HgWO4 (C2/c, monoclinic)
functional: r2SCAN with independent particles and HSE06's gap, at 589 nm
optical birefringence at λ = 589 nm (provided ħω is below the direct bandgap): 0.265
refractive index n at 589 nm (below the direct band gap): 2.24

Ca2ZnMoN4 (I-4, tetragonal)
functional: r2SCAN with independent particles and HSE06's gap, at 589 nm
optical birefringence at λ = 589 nm (provided ħω is below the direct bandgap): 0.020
refractive index n at 589 nm (below the direct band gap): 2.53

CaZnOSe (P63mc, hexagonal)
functional: r2SCAN with independent particles and HSE06's gap, at 589 nm
optical birefringence at λ = 589 nm (provided ħω is below the direct bandgap): 0.148
refractive index n at 589 nm (below the direct band gap): 2.28

LiIn2PS2 (I-4m2)
functional: r2SCAN+rVV10 with independent particles and HSE06's gap, at 589 nm
optical birefringence at λ = 589 nm (provided ħω is below the direct bandgap): 0.060
refractive index n at 589 nm (below the direct band gap): 2.70

Ba3Hf2SbO9 (P3m1, trigonal)
functional: r2SCAN with independent particles and HSE06's gap, at 589 nm
optical birefringence at λ = 589 nm (provided ħω is below the direct bandgap): 0.030
refractive index n at 589 nm (below the direct band gap): 2.16

LiCuS (P63/mmc, hexagonal)
functional: r2SCAN+rVV10 with independent particles and HSE06's gap, at 589 nm
optical birefringence at λ = 589 nm (provided ħω is below the direct bandgap): 0.547
refractive index n at 589 nm (below the direct band gap): 2.87

C3N4 (Cmcm, orthorhombic)
functional: r2SCAN+rVV10 with independent particles and HSE06's gap, at 589 nm
optical birefringence at λ = 589 nm (provided ħω is below the direct bandgap): 0.919
refractive index n at 589 nm (below the direct band gap): 2.25

NaY3SiS7 (P63, hexagonal)
functional: r2SCAN with independent particles and HSE06's gap, at 589 nm
optical birefringence at λ = 589 nm (provided ħω is below the direct bandgap): 0.022
refractive index n at 589 nm (below the direct band gap): 2.59

ordered Cs0.5Rb0.5Br3 (P21/m, monoclinic)
functional: r2SCAN with independent particles and HSE06's gap, at 589 nm
optical birefringence at λ = 589 nm (provided ħω is below the direct bandgap): 0.811
refractive index n at 589 nm (below the direct band gap): 2.14

P8S3 (R3)
functional: r2SCAN+rVV10 with independent particles and HSE06's gap, at 589 nm
optical birefringence at λ = 589 nm (provided ħω is below the direct bandgap): 0.034
refractive index n at 589 nm (below the direct band gap): 2.66

Ba2HfSnO6 (Fm-3m, cubic)
functional: r2SCAN with independent particles and HSE06's gap, at 589 nm
optical birefringence at λ = 589 nm (provided ħω is below the direct bandgap): 0.000
refractive index n at 589 nm (below the direct band gap): 2.02

PdSeO4 (C2/c)
functional: r2SCAN+rVV10 with independent particles and HSE06's gap, at 589 nm
optical birefringence at λ = 589 nm (provided ħω is below the direct bandgap): 0.260
refractive index n at 589 nm (below the direct band gap): 2.06

Ca2ZnWN4 (I-4, tetragonal)
functional: r2SCAN with independent particles and HSE06's gap, at 589 nm
optical birefringence at λ = 589 nm (provided ħω is below the direct bandgap): 0.001
refractive index n at 589 nm (below the direct band gap): 2.43

CsMoAsO6 (P43, tetragonal)
functional: r2SCAN with independent particles and HSE06's gap, at 589 nm
optical birefringence at λ = 589 nm (provided ħω is below the direct bandgap): 0.038
refractive index n at 589 nm (below the direct band gap): 2.35

CaAc2HfS6 (P21/c, monoclinic)
functional: r2SCAN with independent particles and HSE06's gap, at 589 nm
optical birefringence at λ = 589 nm (provided ħω is below the direct bandgap): 0.057
refractive index n at 589 nm (below the direct band gap): 2.57

rutile (TiO2)
functional: r2SCAN with independent particles and HSE06's gap, at 589 nm
optical birefringence at λ = 589 nm (provided ħω is below the direct bandgap): 0.202
refractive index n at 589 nm (below the direct band gap): 2.57

Si2(CN2)N2 (Aea2, orthorhombic)
functional: r2SCAN+rVV10 with independent particles and HSE06's gap, at 589 nm
optical birefringence at λ = 589 nm (provided ħω is below the direct bandgap): 0.489
refractive index n at 589 nm (below the direct band gap): 1.86

Cd2WS4Cl2 (C222, orthorhombic)
functional: r2SCAN+rVV10 with independent particles and HSE06's gap, at 589 nm
optical birefringence at λ = 589 nm (provided ħω is below the direct bandgap): 0.190
refractive index n at 589 nm (below the direct band gap): 2.53

trirutile-type LiNbMoO6
functional: r2SCAN with independent particles and HSE06's gap, at 589 nm
optical birefringence at λ = 589 nm (provided ħω is below the direct bandgap): 0.105
refractive index n at 589 nm (below the direct band gap): 2.42

Hg4Sb4O5Br6 (P21/c, monoclinic)
functional: r2SCAN with independent particles and HSE06's gap, at 589 nm
optical birefringence at λ = 589 nm (provided ħω is below the direct bandgap): 0.418
refractive index n at 589 nm (below the direct band gap): 2.23

Cs3Sb2Br9 (P-3m1, trigonal)
functional: r2SCAN+rVV10 with independent particles and HSE06's gap, at 589 nm
optical birefringence at λ = 589 nm (provided ħω is below the direct bandgap): 0.019
refractive index n at 589 nm (below the direct band gap): 2.44